TiSn3Se8 (space group C2/m), -1% biaxial strain in the (100) plane by PBE+D3(BJ) => V/N 24 Å3/atom